First-principles data

formula  case  functional  remark  result
reaction Sc(N(CH3)2)3(g) + SiH2Cl2(g) → ScSi(s) + 3 CH3NCH2(g) + 3/2 H2(g) + 2 HCl(g)  -  rev-vdW-DF2  this method missed its lab check, putting depositions too far uphill  electronic energy change of the reaction, ΔE 4.20 eV; Gibbs reaction energy at 200 °C, all gases at 1 bar each 0.83 eV; Gibbs reaction energy at 300 °C, all gases at 1 bar each 0.24 eV; Gibbs reaction energy at 400 °C, all gases at 1 bar each -0.36 eV
the reaction 1.362 W(s) + CO(g) → 0.02128 W17O47(s) + WC(s)  -  optB88-vdW//rev-vdW-DF2  not checked against measurements  electronic energy change of the reaction, ΔE -2.89 eV; Gibbs reaction energy at 200 °C, all gases at 1 bar each -1.96 eV; Gibbs reaction energy at 300 °C, all gases at 1 bar each -1.78 eV; Gibbs reaction energy at 400 °C, all gases at 1 bar each -1.59 eV
reaction Co(tmeda)Cl2(g) + 2 SiH(CH3)3(g) → Co(s) + tmeda(g) + 2 SiCl(CH3)3(g) + H2(g)  tmeda: tetramethylethylenediamine  rev-vdW-DF2  this method missed its lab check, putting depositions too far uphill  electronic energy change of the reaction, ΔE -1.46 eV; Gibbs reaction energy at 200 °C, all gases at 1 bar each -2.10 eV; Gibbs reaction energy at 300 °C, all gases at 1 bar each -2.21 eV; Gibbs reaction energy at 400 °C, all gases at 1 bar each -2.32 eV
the reaction NiCl2(g) → NiCl2(s)  -  r²SCAN+rVV10//rev-vdW-DF2  this method missed its lab check, putting depositions too far uphill  electronic energy change of the reaction, ΔE -2.61 eV; Gibbs reaction energy at 200 °C, all gases at 1 bar each -1.61 eV; Gibbs reaction energy at 300 °C, all gases at 1 bar each -1.41 eV; Gibbs reaction energy at 400 °C, all gases at 1 bar each -1.22 eV
reaction 5 Ti(CH3)2Cp2(g) + 3 SiH3CH3(g) → Ti5Si3(s) + 10 CpH(g) + 13/2 C2H4(g) + 6 H2(g)  -  RPBE//rev-vdW-DF2  this method missed its lab check, putting depositions too far uphill  electronic energy change of the reaction, ΔE 7.13 eV; Gibbs reaction energy at 200 °C, all gases at 1 bar each -3.64 eV; Gibbs reaction energy at 300 °C, all gases at 1 bar each -5.67 eV; Gibbs reaction energy at 400 °C, all gases at 1 bar each -7.66 eV
reaction Rh(acac)(cod)(g) + 67/2 O3(g) → Rh(s) + 13 CO2(g) + 67/2 O2(g) + 19/2 H2O(g)  acac: acetylacetonate, cod: 1,5-cyclooctadiene  rev-vdW-DF2  this method missed its lab check, putting depositions too far uphill  electronic energy change of the reaction, ΔE -112.98 eV; Gibbs reaction energy at 200 °C, all gases at 1 bar each -127.60 eV; Gibbs reaction energy at 300 °C, all gases at 1 bar each -130.74 eV; Gibbs reaction energy at 400 °C, all gases at 1 bar each -133.81 eV
deposition of solid W from gaseous WF₆ and Zn(C₂H₅)₂ by WF₆ + 6 Zn(C₂H₅)₂ → W + 6 Zn(C₂H₅)F + 6 C₂H₄ + 3 H₂, with all other species gaseous  -  optB88-vdW//rev-vdW-DF2  this method missed its lab check, putting depositions too far uphill  electronic energy change of the reaction, ΔE 5.02 eV; Gibbs reaction energy at 200 °C, all gases at 1 bar each -1.21 eV; Gibbs reaction energy at 300 °C, all gases at 1 bar each -2.32 eV; Gibbs reaction energy at 400 °C, all gases at 1 bar each -3.42 eV
reaction Ir(acac)3(g) + 11 HCOOH(g) → Ir(s) + 2 CO2(g) + 24 CO(g) + 43/2 H2(g)  acac: acetylacetonate  RPBE//rev-vdW-DF2  this method missed its lab check, putting depositions too far uphill  electronic energy change of the reaction, ΔE 25.57 eV; Gibbs reaction energy at 200 °C, all gases at 1 bar each -3.66 eV; Gibbs reaction energy at 300 °C, all gases at 1 bar each -8.57 eV; Gibbs reaction energy at 400 °C, all gases at 1 bar each -13.50 eV
reaction Mo((CH3)3CN)2(N(CH3)2)2(g) + 4 SiH3Cl(g) → MoSi2(s) + (CH3)3CNH2(g) + CH3C(CH2)CH3(g) + 2 CH3NCH2(g) + 2 SiCl2(g) + 13/2 H2(g) + 1/2 N2(g)  -  RPBE//rev-vdW-DF2  this method missed its lab check, putting depositions too far uphill  electronic energy change of the reaction, ΔE 2.62 eV; Gibbs reaction energy at 200 °C, all gases at 1 bar each -3.04 eV; Gibbs reaction energy at 300 °C, all gases at 1 bar each -4.08 eV; Gibbs reaction energy at 400 °C, all gases at 1 bar each -5.14 eV
reaction CoCp(CO)2(g) + 5/2 SiH2I2(g) → CoSi2(s) + CpH(g) + 1/2 SiI2(g) + 2 CO(g) + 4 HI(g)  -  rev-vdW-DF2  this method missed its lab check, putting depositions too far uphill  electronic energy change of the reaction, ΔE 3.25 eV; Gibbs reaction energy at 200 °C, all gases at 1 bar each 0.53 eV; Gibbs reaction energy at 300 °C, all gases at 1 bar each 0.02 eV; Gibbs reaction energy at 400 °C, all gases at 1 bar each -0.49 eV
reaction Ru(acac)2(CO)2(g) + 3 [AlH(CH3)2]2(g) → RuAl6(s) + 2 CH3CCC(CH3)O(g) + 2 CO(g) + H2(g) + 10 CH3(g) + 2 CH4(g) + 2 H2O(g)  acac: acetylacetonate  optB88-vdW//rev-vdW-DF2  this method missed its lab check, putting depositions too far uphill  electronic energy change of the reaction, ΔE 22.98 eV; Gibbs reaction energy at 200 °C, all gases at 1 bar each 11.56 eV; Gibbs reaction energy at 300 °C, all gases at 1 bar each 9.41 eV; Gibbs reaction energy at 400 °C, all gases at 1 bar each 7.28 eV
overall reaction ZrBr₄(g) + 4 SiH₂Cl₂(g) = ZrSi₂(s) + 2 SiCl₂(g) + 4 HBr(g) + 4 HCl(g)  -  RPBE//rev-vdW-DF2  this method missed its lab check, putting depositions too far uphill  electronic energy change of the reaction, ΔE 9.17 eV; Gibbs reaction energy at 200 °C, all gases at 1 bar each 5.82 eV; Gibbs reaction energy at 300 °C, all gases at 1 bar each 5.18 eV; Gibbs reaction energy at 400 °C, all gases at 1 bar each 4.55 eV
the reaction Ni(EtCp)2(g) + 1/2 [Al(N(CH3)2)3]2(g) → NiAl(s) + 2 cyclo[C(CHCH3)CHCHCHCH](g) + 3/2 HN(CH3)2(g) + 3/2 CH3NCH2(g) + H2(g)  -  r²SCAN+rVV10//rev-vdW-DF2  this method missed its lab check, putting depositions too far uphill  electronic energy change of the reaction, ΔE 4.47 eV; Gibbs reaction energy at 200 °C, all gases at 1 bar each 0.55 eV; Gibbs reaction energy at 300 °C, all gases at 1 bar each -0.16 eV; Gibbs reaction energy at 400 °C, all gases at 1 bar each -0.88 eV
reaction NiCl2(g) + 3 SiH2I2(g) → NiSi(s) + 1/2 SiCl4(g) + 3/2 SiI4(g) + 3 H2(g)  -  optB88-vdW//rev-vdW-DF2  this method missed its lab check, putting depositions too far uphill  electronic energy change of the reaction, ΔE -3.94 eV; Gibbs reaction energy at 200 °C, all gases at 1 bar each -3.93 eV; Gibbs reaction energy at 300 °C, all gases at 1 bar each -3.92 eV; Gibbs reaction energy at 400 °C, all gases at 1 bar each -3.91 eV
reaction Al(CH3CH(CH2)CH3)3(g) + RuCp2(g) → RuAl(s) + 2 CpH(g) + 3 CH3C(CH2)CH3(g) + 1/2 H2(g)  -  RPBE//rev-vdW-DF2  this method missed its lab check, putting depositions too far uphill  electronic energy change of the reaction, ΔE 0.14 eV
reaction Ru(EtCp)(dmpd)(g) + 29/2 O2(g) → Ru(s) + 14 CO2(g) + 9 H2(g) + H2O(g)  dmpd: 2,4-dimethylpentadienyl  r²SCAN+rVV10//rev-vdW-DF2  this method missed its lab check, putting depositions too far uphill  electronic energy change of the reaction, ΔE -55.28 eV; Gibbs reaction energy at 200 °C, all gases at 1 bar each -61.18 eV; Gibbs reaction energy at 300 °C, all gases at 1 bar each -62.15 eV; Gibbs reaction energy at 400 °C, all gases at 1 bar each -63.14 eV
reaction of 5 Mo(CO)₆(g) with 3 SiH₃N(CH₃)₂(g) to give Mo₅Si₃(s), 3 CH₃NCH₂(g), 30 CO(g) and 6 H₂(g)  -  optB88-vdW//rev-vdW-DF2  this method missed its lab check, putting depositions too far uphill  electronic energy change of the reaction, ΔE 26.73 eV; Gibbs reaction energy at 200 °C, all gases at 1 bar each 3.86 eV; Gibbs reaction energy at 300 °C, all gases at 1 bar each -0.41 eV; Gibbs reaction energy at 400 °C, all gases at 1 bar each -4.64 eV
reaction Ni(Me-amd)2(g) + 2 HCHO(g) → Ni(s) + 2 C2H2(g) + 4 HCN(g) + 2 CO(g) + 7 H2(g)  Me-amd: N,N'-dimethylacetamidinate  RPBE//rev-vdW-DF2  this method missed its lab check, putting depositions too far uphill  electronic energy change of the reaction, ΔE 10.48 eV; Gibbs reaction energy at 200 °C, all gases at 1 bar each 0.68 eV; Gibbs reaction energy at 300 °C, all gases at 1 bar each -0.97 eV; Gibbs reaction energy at 400 °C, all gases at 1 bar each -2.64 eV
reaction NbH3Cp2(g) + 4 SiH3Cl(g) → NbSi2(s) + 2 CpH(g) + 2 SiH2Cl2(g) + 9/2 H2(g)  -  RPBE//rev-vdW-DF2  this method missed its lab check, putting depositions too far uphill  electronic energy change of the reaction, ΔE -0.94 eV; Gibbs reaction energy at 200 °C, all gases at 1 bar each -2.98 eV; Gibbs reaction energy at 300 °C, all gases at 1 bar each -3.39 eV; Gibbs reaction energy at 400 °C, all gases at 1 bar each -3.80 eV
reaction 3 MoO2Br2(g) + 2 Si2H6(g) → Mo(s) + 2 MoOBr3(g) + 4 SiO(g) + 6 H2(g)  -  r²SCAN+rVV10//rev-vdW-DF2  this method missed its lab check, putting depositions too far uphill  electronic energy change of the reaction, ΔE 6.63 eV; Gibbs reaction energy at 200 °C, all gases at 1 bar each 1.93 eV; Gibbs reaction energy at 300 °C, all gases at 1 bar each 1.03 eV; Gibbs reaction energy at 400 °C, all gases at 1 bar each 0.13 eV
reaction 1/4 [Al(N(CH3)2)3]2(g) + Cu(P(CH3)3)Cp(g) → Cu(s) + 1/2 Al(N(CH3)2)2Cp(g) + 1/2 CpH(g) + P(CH3)3(g) + 1/2 CH3NCH2(g)  -  optB88-vdW//rev-vdW-DF2  this method missed its lab check, putting depositions too far uphill  electronic energy change of the reaction, ΔE 0.81 eV; Gibbs reaction energy at 200 °C, all gases at 1 bar each -0.23 eV; Gibbs reaction energy at 300 °C, all gases at 1 bar each -0.42 eV; Gibbs reaction energy at 400 °C, all gases at 1 bar each -0.61 eV
overall reaction TiCl₄(g) + 3 SiH₃N(CH₃)₂(g) = TiSi(s) + 3 CH₃NCH₂(g) + 2 SiCl₂(g) + 6 H₂(g)  -  r²SCAN+rVV10//rev-vdW-DF2  this method missed its lab check, putting depositions too far uphill  electronic energy change of the reaction, ΔE 8.29 eV; Gibbs reaction energy at 200 °C, all gases at 1 bar each 3.21 eV; Gibbs reaction energy at 300 °C, all gases at 1 bar each 2.31 eV; Gibbs reaction energy at 400 °C, all gases at 1 bar each 1.41 eV
the reaction HfCp2Cl2(g) + SiCl4(g) + 8 H2(g) → HfSi(s) + 5 C2H4(g) + 6 HCl(g)  -  r²SCAN+rVV10//rev-vdW-DF2  this method missed its lab check, putting depositions too far uphill  electronic energy change of the reaction, ΔE 6.65 eV; Gibbs reaction energy at 200 °C, all gases at 1 bar each 5.56 eV; Gibbs reaction energy at 300 °C, all gases at 1 bar each 5.20 eV; Gibbs reaction energy at 400 °C, all gases at 1 bar each 4.87 eV
the reaction NiCp(NO)(g) + 2 SiH3N(CH3)2(g) → NiSi2(s) + 3/5 CpH(g) + C2H2(g) + 3 HCN(g) + CO(g) + 36/5 H2(g)  -  rev-vdW-DF2  this method missed its lab check, putting depositions too far uphill  electronic energy change of the reaction, ΔE 6.62 eV; Gibbs reaction energy at 200 °C, all gases at 1 bar each -0.94 eV; Gibbs reaction energy at 300 °C, all gases at 1 bar each -2.23 eV; Gibbs reaction energy at 400 °C, all gases at 1 bar each -3.54 eV
the reaction 2 Ni(PF3)4(g) + 27 Al(CH3)3(g) + 57/2 H2(g) → Ni2Al3(s) + 24 Al(CH3)2F(g) + 33 CH4(g) + 8 PH3(g)  -  rev-vdW-DF2  this method missed its lab check, putting depositions too far uphill  electronic energy change of the reaction, ΔE -44.65 eV; Gibbs reaction energy at 200 °C, all gases at 1 bar each -46.52 eV; Gibbs reaction energy at 300 °C, all gases at 1 bar each -47.51 eV; Gibbs reaction energy at 400 °C, all gases at 1 bar each -48.36 eV
reaction Pt(CH3)2(CO)2(g) + 3/2 N2H4(g) → Pt(s) + 2 CO(g) + 2 H2(g) + 3/2 N2(g) + 2 CH4(g)  -  rev-vdW-DF2  this method missed its lab check, putting depositions too far uphill  electronic energy change of the reaction, ΔE -1.10 eV; Gibbs reaction energy at 200 °C, all gases at 1 bar each -4.75 eV; Gibbs reaction energy at 300 °C, all gases at 1 bar each -5.36 eV; Gibbs reaction energy at 400 °C, all gases at 1 bar each -5.97 eV
reaction 12 HfCpCl3(g) + SiCl4(g) → Hf2Si(s) + 10 HfCl4(g) + 30 C2H2(g)  -  r²SCAN+rVV10//rev-vdW-DF2  this method missed its lab check, putting depositions too far uphill  electronic energy change of the reaction, ΔE 79.86 eV; Gibbs reaction energy at 200 °C, all gases at 1 bar each 55.35 eV; Gibbs reaction energy at 300 °C, all gases at 1 bar each 50.87 eV; Gibbs reaction energy at 400 °C, all gases at 1 bar each 46.36 eV
reaction 72/5 CuAl(s) + [Al(N(CH3)2)3]2(g) → 8/5 Cu9Al4(s) + Al4C3(s) + 6 AlN(s) + 9 CH4(g)  -  rev-vdW-DF2  this method missed its lab check, putting depositions too far uphill  electronic energy change of the reaction, ΔE -17.94 eV; Gibbs reaction energy at 200 °C, all gases at 1 bar each -23.33 eV; Gibbs reaction energy at 300 °C, all gases at 1 bar each -24.26 eV; Gibbs reaction energy at 400 °C, all gases at 1 bar each -25.19 eV
reaction 2 Co(CO)3(NO)(g) + SiHCl3(g) + 3 H2(g) → Co2Si(s) + 6 CO(g) + N2(g) + 3 HCl(g) + 2 H2O(g)  -  r²SCAN+rVV10//rev-vdW-DF2  this method missed its lab check, putting depositions too far uphill  electronic energy change of the reaction, ΔE 1.61 eV; Gibbs reaction energy at 200 °C, all gases at 1 bar each -2.49 eV; Gibbs reaction energy at 300 °C, all gases at 1 bar each -3.34 eV; Gibbs reaction energy at 400 °C, all gases at 1 bar each -4.17 eV
reaction Zr(CH3O)(MeCp)2(CH3)(g) + 3 Al(CH3)3(g) → ZrAl3(s) + 11/3 cyclo[C(CH2)CHCHCHCH](g) + CO(g) + 25/2 H2(g)  -  rev-vdW-DF2  this method missed its lab check, putting depositions too far uphill  electronic energy change of the reaction, ΔE 12.31 eV; Gibbs reaction energy at 200 °C, all gases at 1 bar each 3.28 eV; Gibbs reaction energy at 300 °C, all gases at 1 bar each 1.87 eV; Gibbs reaction energy at 400 °C, all gases at 1 bar each 0.44 eV
the reaction Ti(N(CH3)2)4(g) + 2 SiH3N(CH3)2(g) → TiSi2(s) + 4 HN(CH3)2(g) + 2 CH3NCH2(g) + 2 H2(g)  -  rev-vdW-DF2  this method missed its lab check, putting depositions too far uphill  electronic energy change of the reaction, ΔE 2.65 eV; Gibbs reaction energy at 200 °C, all gases at 1 bar each -0.57 eV; Gibbs reaction energy at 300 °C, all gases at 1 bar each -1.21 eV; Gibbs reaction energy at 400 °C, all gases at 1 bar each -1.86 eV
reaction Co(s) + Al(CH3)3(g) → CoAl(s) + 3/4 C(s) + 9/4 CH4(g)  -  RPBE//rev-vdW-DF2  this method missed its lab check, putting depositions too far uphill  electronic energy change of the reaction, ΔE -2.26 eV; Gibbs reaction energy at 200 °C, all gases at 1 bar each -2.55 eV; Gibbs reaction energy at 300 °C, all gases at 1 bar each -2.61 eV; Gibbs reaction energy at 400 °C, all gases at 1 bar each -2.67 eV